Calculated properties

| crystal | symmetry | method | result |
|---|---|---|---|
| CdCu₂Se₃SiTe | Cm | DFT-r2SCAN | nearest neighbours (Si–Se) 2.31 Å; nearest neighbours (Cu–Se) 2.42 Å; nearest neighbours (Si–Te) 2.52 Å; nearest neighbours (Cd–Se) 2.66 Å |
| AgAlCd₂O₄ | I4̄2m | DFT-r2SCAN | nearest neighbours (Al–O) 1.77 Å; nearest neighbours (Cd–O) 2.19 Å; nearest neighbours (Ag–O) 2.38 Å |
| Cd₃MgTe₄ | Amm2 | r²SCAN+rVV10 | nearest neighbours (Mg–Te) 2.79 Å; nearest neighbours (Cd–Te) 2.82 Å |
| LaMn3Cr4O12 | Im-3 | r²SCAN+U | nearest neighbours (Mn–O) 1.93 Å; nearest neighbours (Cr–O) 1.98 Å; nearest neighbours (La–O) 2.64 Å |
| InS | I4/mmm | DFT-r2SCAN | nearest neighbours (In–S) 2.53 Å |
| SrCl₂·2H₂O | C2/c | r²SCAN+rVV10 | nearest neighbours (O–H) 0.98 Å; nearest neighbours (H–Cl) 2.08 Å; nearest neighbours (Sr–O) 2.64 Å |
| CaMn₃O₁₂V₄ | C2/m | r²SCAN+U | nearest neighbours (V–O) 1.89 Å; nearest neighbours (Mn–O) 1.94 Å; nearest neighbours (Ca–O) 2.60 Å |
| Se₂Te₄W₃ | P6̄m2 | r²SCAN+rVV10 | nearest neighbours (W–Se) 2.57 Å; nearest neighbours (W–Te) 2.71 Å |
| antifluorite Li2Te | Fm-3m | DFT-r2SCAN | nearest neighbours (Li–Te) 2.82 Å |
| Pd₅Se₈ | F4̄3m | DFT-r2SCAN | nearest neighbours (Pd–Se) 2.47 Å |
| AlCTi₂ | R3m | DFT-r2SCAN | nearest neighbours (Ti–C) 2.09 Å; nearest neighbours (Ti–Al) 2.89 Å |
| Sc₆Se₅Si | C2/m | DFT-r2SCAN | nearest neighbours (Sc–Si) 2.60 Å; nearest neighbours (Sc–Se) 2.73 Å |
| F₆PbPt | R3̄m | DFT-r2SCAN | nearest neighbours (Pt–F) 1.94 Å; nearest neighbours (Pb–F) 2.72 Å |
| YbNi2Ge2 | I4/mmm | DFT-r2SCAN | nearest neighbours (Ni–Ge) 2.33 Å; nearest neighbours (Yb–Ge) 3.11 Å |
| GdOSi | R3̄m | DFT-r2SCAN | nearest neighbours (Gd–O) 2.28 Å; nearest neighbours (Si–Si) 2.41 Å |
| NZr₂ | P4₂/mnm | DFT-r2SCAN | nearest neighbours (Zr–N) 2.27 Å |
| NaLa(CO3)2 | Pmc21 | DFT-r2SCAN | nearest neighbours (C–O) 1.28 Å; nearest neighbours (Na–O) 2.33 Å; nearest neighbours (La–O) 2.52 Å |
| NiCrF6 | R-3 | r²SCAN+U | nearest neighbours (Cr–F) 1.83 Å; nearest neighbours (Ni–F) 1.99 Å |
| YLF (F₄LiY) | - | DFT-r2SCAN | nearest neighbours (Li–F) 1.89 Å; nearest neighbours (Y–F) 2.25 Å |
| F₃Y | Pm3̄m | DFT-r2SCAN | nearest neighbours (Y–F) 2.18 Å |
| CdP₂ | I4₁22 | DFT-r2SCAN | nearest neighbours (P–P) 2.21 Å; nearest neighbours (Cd–P) 2.63 Å |
| AgO₄Re | I4₁/a | DFT-r2SCAN | nearest neighbours (Re–O) 1.74 Å; nearest neighbours (Ag–O) 2.51 Å |
| FeSi-type GeRu | - | DFT-r2SCAN | nearest neighbours (Ru–Ge) 2.45 Å |
| KPZn | P6₃/mmc | DFT-r2SCAN | nearest neighbours (Zn–P) 2.34 Å; nearest neighbours (K–Zn) 3.45 Å |